r2SCAN predicts that an O atom (bonded to 2 In and 1 Ga; 3.85 Å from the defect) at interstitial H (charge +1; as a hydroxyl; nearest metals Ga at 2.3 Å, Ga at 2.5 Å, Zn at 2.6 Å, In at 2.7 Å and Zn at 3.2 Å) in amorphous In-Ga-Zn-O (In:Ga:Zn = 2:2:1) (remark: not checked against measurements; a learned potential made the glass; without the cell's charged background, about 0.2 eV higher per unit of positive charge; with the core hole its sign may differ) has an O 1s XPS binding energy shift (initial-state approximation) referenced to the mean of all O sites in the defect-free film of -0.29 eV and an initial-state ΔBE(O 1s) vs. the same atom without the defect of 0.00 eV.

r²SCAN+rVV10 predicts that wurtzite GaN with Zn on 8.33% of the cation sites and Zr on 8.33% of the cation sites (stress-free, one quasi-random Ga40Zn4Zr4N48 cell, single domain) (remark: not checked against measurements) has a piezoelectric tensor component e$_{33}$ of 1.20 C/m², a piezoelectric tensor component e$_{31}$ of -0.51 C/m², a piezoelectric tensor component e$_{15}$ of -0.31 C/m² and an effective e$_{31}$ of a clamped film of -0.90 C/m².

PBE0-D3(BJ)//ωB97X-D3(BJ) gives the gas-phase dissociative electron attachment e⁻ + TaCl4(OPh) → TaCl4 + OPh⁻ (remark: not checked against measurements) a 0 K thermochemical threshold energy of 1.06 eV.

HSE06 on r²SCAN geometries predicts that the metal atom (of those within 4 Å) whose 1s level changes most at an O vacancy (charge +2) in a-InZnO (In:Zn = 1:5) (remark: such values missed their lab check; a learned potential made the glass; some sites include a lasting rearrangement of the glass) has an average absolute value of e²qQ/h (C_Q) for ⁶⁷Zn at 7 such sites occupied by zinc of 41.2 MHz, a min abs(C_Q) of ⁶⁷Zn over 7 sites where the atom is Zn of 12.3 MHz, a greatest magnitude of C_Q = e²qQ/h for ⁶⁷Zn among 7 sites where the species is Zn of 59.4 MHz and a site-to-site variation in the absolute ⁶⁷Zn quadrupole coupling constant C_Q (1σ, 7 zinc sites) of 19.7 MHz.

r²SCAN on r²SCAN+rVV10 geometries gives the reaction B-O + HCl → B-Cl + H-O of one molecule with one B-O bond in borophosphosilicate glass (Si$_{28}$B$_6$P$_4$O$_{75}$, B:P:Si = 3:2:14) (at the bond with the lowest TS energy found) (remark: barely checked against measurements; the glass is a bond-switching model; probably about 0.2 eV too low, to judge by coupled cluster on molecules; the attacked bond doesn't fully break) a barrier height from the molecule's lowest-energy configuration adjacent to the bond of 0.95 eV.

HSE06+rVV10 on r²SCAN+rVV10 geometries gives Ir adatom on a free-standing 1T-PtSe$_2$ monolayer with a nearest-neighbour Se divacancy across the layer, one vacancy in the top and one in the bottom face (remark: not checked against measurements; leaving the opening costs more) a through-sheet diffusion barrier from where the atom lands of 1.31 eV.

r2SCAN gives an O atom (bonded to 1 In, 1 Ga and 1 Zn; 2.72 Å from the defect) at an O vacancy holding one H (charge +1; as H on metal; the missing O was bonded to 1 In, 1 Ga and 1 Zn; nearest metals Ga at 2.0 Å, In at 2.3 Å, Zn at 2.5 Å, Ga at 2.8 Å and Ga at 3.2 Å) in non-crystalline InGaZnO$_4$ (remark: not checked against measurements; a learned potential made the glass; without the cell's charged background, about 0.2 eV higher per unit of positive charge; with the core hole its sign may differ) an O 1s XPS binding energy shift (initial-state approximation) referenced to the mean of all O sites in the defect-free film of -0.02 eV and an initial-state ΔBE(O 1s) vs. the same atom without the defect of 0.33 eV.

harmonic transition-state theory on RPBE//rev-vdW-DF2 predicts that the elementary step SiCH3* + * → CH3* + Si* on W(110) has a log10 of the forward rate coefficient in s⁻¹ at 200 °C of -2.4, a log10 of the forward rate coefficient in s⁻¹ at 300 °C of 0.1, a log10 of the forward rate coefficient in s⁻¹ at 400 °C of 1.9 and a log10(k$_{rev}$/s⁻¹) at 300 °C, per site at unit coverages of 3.9.